{"compound": "RaFe₂S₃", "space_group": "#38", "method": "DFT (r2SCAN)", "m_h* along c [m_0]": 8.9, "b-axis hole mass m_h,b [m_0]": 13, "m_h* along a [m_0]": 16}
{"compound": "TlPaBr₆", "space_group": "#148", "method": "r2SCAN+rVV10", "hole eff. mass (ab plane) [m_0]": 3.3, "m_h* along c [m_0]": 1.9}
{"compound": "BiZnO₂Cl", "space_group": "#11", "method": "r2SCAN+rVV10", "b-axis hole mass m_h,b [m_0]": 0.96, "valence-band hole effective mass at an angle of 6° to c [m_0]": 1.9, "hole effective mass m_h* at 6° from the (100) normal [m_0]": 5.7}
{"compound": "Ag₂CdIBr₃", "space_group": "#1", "method": "r2SCAN+rVV10", "valence-band hole effective mass at an angle of 19° to c [m_0]": 0.57, "hole effective mass m_h* at 22° from the (100) normal [m_0]": 2.3, "hole effective mass m_h* at 22° to the [11̄0] axis [m_0]": 3.6}
{"compound": "Ra₃SrZn₂W₂O₁₂", "space_group": "#160", "method": "DFT (r2SCAN)", "hole eff. mass (ab plane) [m_0]": 1.3, "m_h* along c [m_0]": 1.4}
{"compound": "YS₂", "space_group": "#62", "method": "DFT (r2SCAN)", "m_h* along a [m_0]": 0.22, "m_h* along c [m_0]": 0.67, "b-axis hole mass m_h,b [m_0]": 17}
{"compound": "K4US5", "space_group": "I4", "method": "r2SCAN+rVV10", "hole eff. mass (ab plane) [m_0]": 6.7, "m_h* along c [m_0]": 7.0}
{"compound": "Cu₄HfTe₄", "space_group": "#121", "method": "r2SCAN+rVV10", "hole eff. mass (ab plane) [m_0]": 0.70, "m_h* along c [m_0]": 1.1}